First-principles data

[r2SCAN+D3(BJ)] hafnium zirconium selenide HfZr3Se8 (R-3m), neutral zirconium self-interstitial (Zr(i)), supercell of 24 atoms: computed width of the largest electronic gap close to EF = 0.380 eV, computed E_gap (HOMO-LUMO) = 0.000 eV